At the rev-vdW-DF2 level, an ordered monolayer of the phosphonic acid C12H11O3P (R-PO(OH)2 → RPO3H* + H*, R = biphenyl-4-yl, H* on a surface anion) on pristine (10-10) face of GaN (surface density 3.04 molecules per nm², 1 in each cell) (remark: this kind of calculation missed its lab check; protons moved, so the layer isn't quite the equation's product) shows a monolayer thickness (from the uncoated surface's top atom to the molecules', not counting H) of 9.0 Å. According to rev-vdW-DF2, an ordered monolayer of the carboxylic acid C7HF5O2 (R-COOH → RCOO* + ½ H2, R = pentafluorophenyl) on bare W(110) (4.04 molecules per nm², 2 per cell) (remark: this kind of calculation missed its lab check) has a monolayer thickness (from the uncoated surface's top atom to the molecules', not counting H) of 8.4 Å. At the rev-vdW-DF2 level, an ordered monolayer of the carboxylic acid C12H22O2 (R-COOH → RCOO* + ½ H2, R = undec-10-enyl) on clean Ir(111) (surface density 3.93 molecules per nm², 1 in each cell) (remark: this kind of calculation missed its lab check) shows a monolayer thickness (from the uncoated surface's top atom to the molecules', not counting H) of 12.8 Å. At the rev-vdW-DF2 level, an ordered monolayer of the thiol C12H23F3S (R-SH → RS* + ½ H2, R = 12,12,12-trifluorododecyl) on pristine (100) face of TiN (surface density 4.48 molecules per nm², 2 in each cell) (remark: this kind of calculation missed its lab check) shows a monolayer thickness (from the uncoated surface's top atom to the molecules', not counting H) of 15.0 Å. According to rev-vdW-DF2, an ordered monolayer of the amine C4H11N (R-NH2 → RNH2*, R = butyl) on bare hex-La2O3(0001) (surface density 4.99 molecules per nm², 2 in each cell) (remark: this kind of calculation missed its lab check) has a monolayer thickness (from the uncoated surface's top atom to the molecules', not counting H) of 5.7 Å. At the rev-vdW-DF2 level, an ordered monolayer of the thiol C2H6S (R-SH → RS* + ½ H2, R = ethyl) on clean Rh(111) (surface density 4.02 molecules per nm², 1 in each cell) (remark: this kind of calculation missed its lab check) shows a monolayer thickness (from the uncoated surface's top atom to the molecules', not counting H) of 3.7 Å. At the rev-vdW-DF2 level, an ordered monolayer of the carboxylic acid C9H18O2 (R-COOH → RCOO* + H*, R = octyl, H* on a surface anion) on pristine (110) face of RuO2 (surface density 5.1 molecules per nm², 2 in each cell) (remark: this kind of calculation missed its lab check; r2SCAN+rVV10's magnetism here may be an artefact; not every molecule is bonded to the surface; protons moved, so the layer isn't quite the equation's product; without spin, though the layer may be magnetic) shows a monolayer thickness (from the uncoated surface's top atom to the molecules', not counting H) of 11.2 Å. At the rev-vdW-DF2 level, an ordered monolayer of the alcohol C4H10O (R-OH → RO* + ½ H2, R = butyl) on clean Al(111) (surface density 3.63 molecules per nm², 1 in each cell) (remark: this kind of calculation missed its lab check) shows a monolayer thickness (from the uncoated surface's top atom to the molecules', not counting H) of 5.1 Å. At the rev-vdW-DF2 level, an ordered monolayer of the phosphonic acid C11H26NO3P (R-PO(OH)2 → RPO3H* + H*, R = 11-aminoundecyl, H* on a surface anion) on clean wurtzite ZnO(10-10) (surface density 3.98 molecules per nm², 2 in each cell) (remark: this kind of calculation missed its lab check; a proton has passed between the heads, so the equation gives their average form) shows a monolayer thickness (from the uncoated surface's top atom to the molecules', not counting H) of 13.7 Å. According to rev-vdW-DF2, an ordered monolayer of the carboxylic acid C5H10O2 (R-COOH → RCOO* + ½ H2, R = butyl) on pristine (100) face of TiC (surface density 3.57 molecules per nm², 1 in each cell) (remark: this kind of calculation missed its lab check) has a monolayer thickness (from the uncoated surface's top atom to the molecules', not counting H) of 5.4 Å. According to rev-vdW-DF2, an ordered monolayer of the amine C18H39N (R-NH2 → RNH2*, R = octadecyl) on bare WC(0001), ending in W (surface density 4.55 molecules per nm², 1 in each cell) (remark: this kind of calculation missed its lab check) has a monolayer thickness (from the uncoated surface's top atom to the molecules', not counting H) of 20.4 Å. According to rev-vdW-DF2, an ordered monolayer of the phosphonic acid C12H24F3O3P (R-PO(OH)2 → RPO3H* + ½ H2, R = 12,12,12-trifluorododecyl) on clean Ag(111) (surface density 3.97 molecules per nm², 2 in each cell) (remark: this kind of calculation missed its lab check) has a monolayer thickness (from the uncoated surface's top atom to the molecules', not counting H) of 15.3 Å. At the rev-vdW-DF2 level, an ordered monolayer of the thiol C6H6S (R-SH → RS* + H*, R = phenyl, H* on a surface anion) on clean (1-102) facet of α-phase Al2O3 (surface density 2.74 molecules per nm², 2 in each cell) (remark: this kind of calculation missed its lab check) shows a monolayer thickness (from the uncoated surface's top atom to the molecules', not counting H) of 3.8 Å. According to rev-vdW-DF2, an ordered monolayer of the carboxylic acid C8H8O2 (R-COOH → RCOO* + ½ H2, R = benzyl) on clean Cu(111) (surface density 4.55 molecules per nm², 2 in each cell) (remark: this kind of calculation missed its lab check) has a monolayer thickness (from the uncoated surface's top atom to the molecules', not counting H) of 7.4 Å. At the rev-vdW-DF2 level, an ordered monolayer of the alcohol C10H5F17O (R-OH → RO* + H*, R = 1H,1H,2H,2H-perfluorodecyl, H* on a surface anion) on bare (101) surface of anatase TiO2 (surface density 3.45 molecules per nm², 2 in each cell) (remark: this kind of calculation missed its lab check; protons moved, so the layer isn't quite the equation's product) shows a monolayer thickness (from the uncoated surface's top atom to the molecules', not counting H) of 13.3 Å. At the rev-vdW-DF2 level, an ordered monolayer of the carboxylic acid C12H22O2 (R-COOH → RCOO* + H*, R = undec-10-enyl, H* on a surface anion) on pristine (10-10) face of AlN (surface density 2.59 molecules per nm², 2 in each cell) (remark: this kind of calculation missed its lab check) shows a monolayer thickness (from the uncoated surface's top atom to the molecules', not counting H) of 8.1 Å. According to rev-vdW-DF2, an ordered monolayer of the thiol C12H23F3S (R-SH → RS* + H*, R = 12,12,12-trifluorododecyl, H* on a surface anion) on rutile SnO2, clean (110) surface (surface density 4.66 molecules per nm², 2 in each cell) (remark: this kind of calculation missed its lab check; sensitive to the slab's thickness) has a monolayer thickness (from the uncoated surface's top atom to the molecules', not counting H) of 14.7 Å. According to rev-vdW-DF2, an ordered monolayer of the silanetriol C8H20O3Si (O-H* + R-Si(OH)3 → O-Si(OH)2R* + H2O, R = octyl) on α-quartz SiO2(10-10) with 7.6 vicinal silanols per nm² (surface density 3.82 molecules per nm², 1 in each cell) (remark: this kind of calculation missed its lab check; the silanes aren't cross-linked) has a monolayer thickness (from the uncoated surface's top atom to the molecules', not counting H) of 8.8 Å. At the rev-vdW-DF2 level, an ordered monolayer of the thiol C18H38S (R-SH → RS* + H*, R = octadecyl, H* on a surface anion) on bare MgO(100) (3.79 molecules per nm², 1 per cell) (remark: this kind of calculation missed its lab check; protons moved, so the layer isn't quite the equation's product) shows a monolayer thickness (from the uncoated surface's top atom to the molecules', not counting H) of 17.7 Å. According to rev-vdW-DF2, an ordered monolayer of the alcohol C4H10O (R-OH → RO* + H*, R = butyl, H* on a surface anion) on bare rutile GeO2(110) (2.8 molecules per nm², 1 per cell) (remark: this kind of calculation missed its lab check; sensitive to the slab's thickness) has a monolayer thickness (from the uncoated surface's top atom to the molecules', not counting H) of 3.1 Å. According to rev-vdW-DF2, an ordered monolayer of the carboxylic acid C5H10O2 (R-COOH → RCOO* + ½ H2, R = butyl) on bare Re(0001) (5.08 molecules per nm², 1 per cell) (remark: this kind of calculation missed its lab check) has a monolayer thickness (from the uncoated surface's top atom to the molecules', not counting H) of 7.4 Å. According to rev-vdW-DF2, an ordered monolayer of the alkene C10H20 (Si-H* + R-CH=CH2 → Si-CH2CH2R*, R = octyl) on Si(110) with every atop Si site capped by one H atom (surface density 4.79 molecules per nm², 2 in each cell) (remark: this kind of calculation missed its lab check) has a monolayer thickness (from the uncoated surface's top atom to the molecules', not counting H) of 11.7 Å. According to rev-vdW-DF2, an ordered monolayer of the sulfonic acid C6H6O3S (R-SO3H → RSO3* + ½ H2, R = phenyl) on clean Ru(0001) (surface density 4.54 molecules per nm², 2 in each cell) (remark: this kind of calculation missed its lab check) has a monolayer thickness (from the uncoated surface's top atom to the molecules', not counting H) of 7.1 Å.